At the SevenNet-l3i5 (machine-learned potential) level, the (100) facet of ordered LaGa<sub>0.5</sub>Al<sub>0.5</sub>O<sub>3</sub> in I4/m, tetragonal (5.4 Å film) shows an E<sub>surf</sub> of 0.88 J m-2.
At the PET-MAD-S 1.6 (machine-learned potential) level, Va<sub>C</sub><sup>0</sup> in Si<sub>4</sub>GeC<sub>3</sub> in P-43m, cubic (32-atom cell, from the pure elements) shows a formation enthalpy of -0.12 eV.
At the DFT (LDA) level, a 2D sheet of ordered W<sub>0.5</sub>Mo<sub>0.5</sub>Te<sub>2</sub> in Pmma, orthorhombic (2 layers) shows an IP of 4.96 eV.
According to DFT-PBE, the (100) surface of Co2NiAl in I4/mmm (7.1 Å film) has a net magnetic moment μ of 0.79 μ_B/atom.